| Formula | Case | Functional | Remark | Result |
|---|---|---|---|---|
| amorphous In-Zn-O with In:Zn = 1:5 | O atom (bonded to 1 In and 3 Zn; 2.87 Å from the defect) at an O vacancy (charge 0; the missing O was bonded to 1 In and 3 Zn; nearest metals Zn at 1.6 Å, Zn at 1.7 Å, In at 2.2 Å, Zn at 2.6 Å and Zn at 3.1 Å) | DFT (r2SCAN) | such values missed their lab check; a learned potential made the glass; the sign means little, as η is near 1 | nuclear quadrupole coupling constant C_Q of ¹⁷O 2.77 MHz; asymmetry parameter of the nuclear quadrupole interaction 0.93 |
| a-InGaZnO₄ cooled at a rate of 270 × 10¹² K/s | O atom (bonded to 2 Ga and 1 Zn; 3.69 Å from the defect) at interstitial H (charge +1; as a hydroxyl; nearest metals Ga at 2.5 Å, In at 2.7 Å, Zn at 3.0 Å, In at 3.2 Å and Ga at 3.6 Å) | HSE06 on r2SCAN geometries | such values missed their lab check; a learned potential made the glass | nuclear quadrupole coupling constant C_Q of ¹⁷O 4.74 MHz |
| amorphous In-Zn-O with In:Zn = 1:3 | O atom (bonded to 4 Zn at 1.98 to 2.01 Å), melt-quench model no. 2, without defects | r2SCAN with semicore states | such values missed their lab check; a learned potential made the glass | nuclear quadrupole coupling constant C_Q of ¹⁷O 1.76 MHz |
| amorphous In-Ga oxide (In:Ga = 3:1) | O atom (bonded to 2 In and 1 Ga; to 3 In and 1 Ga without the defect; 2.32 Å from the defect) at an O vacancy (charge +2; the missing O was bonded to 1 In and 2 Ga; nearest metals Ga at 2.0 Å, Ga at 2.1 Å, In at 2.2 Å, Ga at 3.2 Å and In at 3.2 Å) | HSE06 on r2SCAN geometries | such values missed their lab check; a learned potential made the glass; the sign means little, as η is near 1 | nuclear quadrupole coupling constant C_Q of ¹⁷O 4.40 MHz |
| amorphous oxide with a metal composition of In:Ga:Zn = 3:1:2 | O atom (bonded to 3 In and 1 Zn at 2.08 to 2.32 Å), melt-quench model no. 7, without defects | DFT (r2SCAN) | such values missed their lab check; a learned potential made the glass | nuclear quadrupole coupling constant C_Q of ¹⁷O -3.24 MHz; asymmetry parameter of the nuclear quadrupole interaction 0.84 |
| amorphous In-Zn oxide (In:Zn = 5:1) | O atom (bonded to 4 In at 2.09 to 2.19 Å), defect-free, quenched sample 2 | DFT (r2SCAN) | such values missed their lab check; a learned potential made the glass | nuclear quadrupole coupling constant C_Q of ¹⁷O 1.65 MHz; asymmetry parameter of the nuclear quadrupole interaction 0.54 |
| amorphous oxide with a metal composition of In:Ga:Zn = 1:1:2 | O atom (bonded to 1 Ga and 2 Zn; 2.77 Å from the defect) at an O vacancy (charge 0; the missing O was bonded to 1 In, 1 Ga and 2 Zn; nearest metals Ga at 1.7 Å, Zn at 1.7 Å, In at 1.8 Å, Zn at 2.3 Å and In at 3.4 Å) | HSE06 on r2SCAN geometries | such values missed their lab check; a learned potential made the glass | nuclear quadrupole coupling constant C_Q of ¹⁷O 4.06 MHz |
| amorphous Ga-Zn-O with Ga:Zn = 2:1 | O atom (bonded to 2 Ga and 1 Zn; 3.88 Å from the defect) at interstitial H (charge +1; as a hydroxyl; nearest metals Zn at 2.2 Å, Zn at 2.4 Å, Zn at 2.5 Å, Ga at 2.7 Å and Zn at 2.9 Å) | HSE06 on r2SCAN geometries | such values missed their lab check; a learned potential made the glass | nuclear quadrupole coupling constant C_Q of ¹⁷O 4.53 MHz |